hybrid DFT (HSE06) gives Sr2YSbO6 (P21/c) a theoretical bandgap of 5.78 eV.
the Bethe-Salpeter equation for an X-ray absorption spectrum (on r²SCAN's bands) predicts that TmPO4 (I41/amd) has a BSE absorption cross-section at the first O K-edge peak of 2.62 Mb.
DFT (r2SCAN) predicts that the (22-1) surface of Zr8O3N2 (C2/m) has a surface energy of 1.82 J m⁻².
DFT (r2SCAN) predicts that Zr3Ta3N (Fd-3m) has an elastic shear modulus of 56 GPa and a Young modulus of 150 GPa.
r²SCAN's bands fitted to HSE06's (with spin-orbit coupling) gives the Sr-Ca-Pb compound SrCaPb (Pnma) a SOC-included HSE06 gap of the input bands of 0.40 eV.
Meep, on r²SCAN gives the Ba-Pd-Cu-Al compound BaPdCuAl5 (Imm2) a dense-line contrast of the mask of 93.5 % and a mask-induced best-focus difference between two pitches of 14.9 nm.
r²SCAN, from the Fermi surface gives the sodium strontium nitride Na2Sr4N (I41/amd) a mean plasma frequency of 2.32 eV.
r²SCAN+D4 predicts that Pt3Se4 (R-3m) has a volume per atom of 20.1 Å³ per atom.